First-principles data

RhSbS (No. 198) by r²SCAN → formation energy -0.69 eV/atom